Simulation summary

GaSb2Se in C2/m
functional: r²SCAN
average volume per atom: 33 Å³ per atom

Bi1 N2 Y2 in I4/mmm
functional: rMS-RPBEl
DOS near EF (about ±0.2 eV): 0.930 states/eV per atom

Fe2 Hf1 In1 in P4/mmm
functional: GGA-PBEsol
average volume per atom: 15 Å³ per atom

Ge3 Mg2 S6 Zn1 in P2/m
functional: BLYP
remark: doubtful: it includes the strain energy of another functional's geometry
formation enthalpy: -0.6 eV atom⁻¹

Cr1 Rh5 in P4/mmm, +2.4% uniaxial strain along [100]
functional: r²SCAN
DOS near EF (about ±0.2 eV): 1.122 states/eV per atom
strain energy: 9.361 meV/atom
σ (uniaxial, tension positive): 9.392 GPa

Al3 Ni2 Ru4 Ti3 in P-3m1
functional: r²SCAN
magnetic moment per atom: 0.1 Bohr magnetons per atom

Ge4 S1 Se1 Te2 in Fmm2
functional: r²SCAN
formation enthalpy: -0.1 eV atom⁻¹

Ni7Mg in Fm-3m
functional: GGA-PBEsol
formation enthalpy: 0.0 eV atom⁻¹

Cu12 Ga3 Ge1 in Fmm2, +1% biaxial strain in the (100) plane
functional: MS1
computed band gap Eg: 0.0 eV

F5 Fr2 Pt1 in P4/mmm
functional: OFR2
DOS near EF (about ±0.2 eV): 0.062 states/eV per atom

Ru2IrCo3Ni2 in Pmmm
functional: PBEsol+SOC
magnetic moment per atom: 0.7 Bohr magnetons per atom

Ga4 Hf1 Ti1 Zr4 in P4/m
functional: r²SCAN+SOC
DOS near EF (about ±0.2 eV): 0.626 states/eV per atom
largest local magnetic moment (spin contribution): 1.168 μB
largest single-atom μ_orb (magnitude): 0.031 μB

FeCoPI, sheet
functional: optB88-vdW
remark: doubtful
DOS near EF (about ±0.2 eV): 0.776 states/eV per atom

Hf2 Ru6 Sc3 Ta1 in Cmmm
functional: GGA-PBEsol
formation enthalpy: -0.7 eV atom⁻¹

Ag2 Bi2 Ca2 S3 Se3 in Pm
functional: r²SCAN
calculated density: 5.582 g/cm³
average nearest-neighbor distance: 2.695 Å
lattice parameter along the a axis: 7.255 Å
lattice constant b: 4.139 Å
c-axis length: 10.63 Å
β angle of the conventional unit cell: 102.6 °

Co6 Ge6 U1 in P6/mmm, +2.4% uniaxial strain along [11-20]
functional: r²SCAN
DOS near EF (about ±0.4 eV): 0.820 states/eV per atom
spin polarisation near the Fermi level: -12.30 %
largest local magnetic moment (spin contribution): 1.737 μB